Simulation summary

| formula | space group | case | functional | result | expt. |
|---|---|---|---|---|---|
| PdAs2 | Pa-3 | - | PBEsol | density ρ 7.937 g cm⁻³; average nearest-neighbour interatomic distance 2.458 angstrom; lattice parameter along the a axis 5.986 angstrom; mean Pd–neighbor distance (6 nearest neighbors) 2.496 angstrom | density = 7.93 g/cm³ (pyrite, single crystal, calculated from the measured unit cell), a = 5.984 Å (pyrite, 298 K) |
| HgZn3SSe3 | P3m1 | - | HSE06 | density ρ 5.803 g cm⁻³; average nearest-neighbour interatomic distance 2.454 angstrom; lattice parameter along the a axis 4.051 angstrom; unit-cell edge length c 13.40 angstrom; average distance from the Hg site to its 4 nearest neighbors 2.618 angstrom | - |
| SnCu | R-3m | - | r2SCAN | density ρ 8.117 g cm⁻³; average nearest-neighbour interatomic distance 2.747 angstrom; lattice parameter along the a axis 3.298 angstrom; unit-cell edge length c 11.88 angstrom; minimum pair distance r_min around Sn sites 2.747 angstrom | - |
| calcium hafnium antimonide CaHfSb | P4/nmm | - | r2SCAN | density ρ 7.199 g cm⁻³; average nearest-neighbour interatomic distance 3.083 angstrom; lattice parameter along the a axis 4.343 angstrom; unit-cell edge length c 8.323 angstrom; average distance from the Hf site to its 8 nearest neighbors 3.060 angstrom | - |
| lithium bismuth antimonide Li6BiSb | P4/mmm | - | PBEsol | density ρ 4.365 g cm⁻³; average nearest-neighbour interatomic distance 2.836 angstrom; mean Sb–neighbor distance (8 nearest neighbors) 2.827 angstrom; mean Bi–neighbor distance (8 nearest neighbors) 2.861 angstrom | - |
| K4Li4Se3S | I4mm | - | PBEsol | density ρ 2.711 g cm⁻³; average nearest-neighbour interatomic distance 2.789 angstrom; lattice parameter along the a axis 6.242 angstrom; unit-cell edge length c 14.24 angstrom; mean Se–neighbor distance (4 nearest neighbors) 2.622 angstrom; mean S–neighbor distance (4 nearest neighbors) 2.512 angstrom | - |
| tantalum titanium boride TaTiB4 | Pmma | SL with (m, n) = (2, 2) | r2SCAN | density ρ 8.544 g cm⁻³; average nearest-neighbour interatomic distance 1.965 angstrom; lattice parameter along the a axis 5.306 angstrom; b lattice parameter 3.256 angstrom; unit-cell edge length c 6.120 angstrom; mean Ti–neighbor distance (12 nearest neighbors) 2.395 angstrom | - |
| Zr3Pb intermetallic | P6_3/mmc | - | r2SCAN | density ρ 8.728 g cm⁻³; average nearest-neighbour interatomic distance 3.173 angstrom; lattice parameter along the a axis 6.356 angstrom; unit-cell edge length c 5.229 angstrom; average distance from the Pb site to its 12 nearest neighbors 3.187 angstrom | - |